Calculated properties

4-atom Mo cluster on TiN(111), with a full layer of O in the places of the next N, and H on one O in three by r2SCAN+rVV10 (remark: an idealized termination; this method missed its lab check; reactions weren't searched for, so a lower one may exist) -> relative energy of the surface-bond-cleaving geometry versus the lowest-lying intact geometry -2.21 eV
cluster of 6 W atoms on α-cristobalite SiO2(101) with 4.9 surface Cl per nm² by r2SCAN+rVV10 (remark: this method missed its lab check; reactions weren't searched for, so a lower one may exist) -> relative energy of the surface-bond-cleaving geometry versus the lowest-lying intact geometry -3.23 eV